{"compound": "MnAs3", "space_group": "Im-3, No. 204", "method": "DFT-r2SCAN", "maximum local moment m_max [Bohr magnetons]": 3.56, "spontaneous magnetization [T]": 0.00, "magnitude of the spin polarisation P at the Fermi energy [%]": 0.0, "lowest energy among non-FM spin configurations, referenced to FM [meV per magnetic atom]": -20}
{"compound": "Heusler Pd2HfAl", "space_group": "Fm-3m", "method": "DFT-PBE", "volume per atom [Å³/atom]": 16.6}
{"compound": "Li4MnGaAs3", "space_group": "Pmmn, No. 59", "method": "r²SCAN+rVV10", "ΔE_f [eV atom⁻¹]": -0.70}
{"compound": "ordered Ba0.5Ca0.5MoO4", "space_group": "P-3m1, No. 164", "method": "DFT-HSE06", "ΔE_f [eV atom⁻¹]": -2.53}
{"compound": "griceite (lithium fluoride)", "method": "PBEsol, Reuss's bound at 300 K", "Reuss-averaged bulk modulus at 300 K (PBEsol) [GPa]": 61, "experiment": "bulk modulus = 67.1 GPa"}
{"compound": "PtCOCl2", "space_group": "P-4, No. 81", "method": "r²SCAN+D4", "mass density [g cm⁻³]": 4.35, "energy relative to competing phases [meV atom⁻¹]": 59}
{"compound": "Al3RhO6", "space_group": "P-1, No. 2", "system": "no spin", "method": "r²SCAN+rVV10", "calculated VBM–CBM gap [eV]": 2.37}
{"compound": "Ba4Co3O7", "space_group": "I-43m", "method": "r²SCAN+U", "mass density [g cm⁻³]": 5.86}
{"compound": "MnCo2B", "space_group": "Pnma, No. 62", "method": "DFT-PBE", "total magnetic moment per atom [μB/atom]": 1.27}
{"compound": "RhBe2", "space_group": "P-62m, No. 189", "method": "DFT-r2SCAN", "total magnetic moment per atom [μB/atom]": 0.00}
{"compound": "NiFeO2(OH)2", "space_group": "Fdd2", "method": "r²SCAN+U", "volume per atom [Å³/atom]": 7.9}
{"compound": "AgSn2SbTe4", "space_group": "R-3m, No. 166", "method": "DFT-r2SCAN", "total magnetic moment per atom [μB/atom]": 0.00}
{"compound": "PbW3O9", "space_group": "Amm2, No. 38", "method": "DFT-r2SCAN", "mass density [g cm⁻³]": 8.15, "energy relative to competing phases [meV atom⁻¹]": 26, "E_coh per atom [eV atom⁻¹]": 6.17, "density of states at the Fermi energy [per eV per atom]": 0.28}
{"compound": "lithium oxalate", "space_group": "P-1, No. 2", "system": "gap: HSE06, wavelength: 589, thickness: 500", "method": "DFT-r2SCAN", "calculated Kane energy E_P of the lowest direct interband transition [eV]": 0.01}
{"compound": "MgCo2Sn", "space_group": "Fm-3m", "system": "double counting: fixed, kelvin: 600", "method": "PBEsol+DMFT at 600 K with a fixed double counting, paramagnetic", "DMFT bandgap E_g in the PM phase [eV]": 0.0, "correlation-induced mass enhancement calculated with DMFT": 1.7, "Sommerfeld coefficient γ per formula unit from DMFT [mJ/(mol K²)]": 10.9, "maximum single-axis long-lived local moment of the paramagnetic phase from DMFT [Bohr magnetons]": 0.3, "max. local √⟨m_z²⟩ (DMFT) [Bohr magnetons]": 1.37}
{"compound": "Mn2Co6C", "space_group": "Pm-3m, No. 221", "method": "DFT-r2SCAN", "ΔE_f [eV atom⁻¹]": 0.07}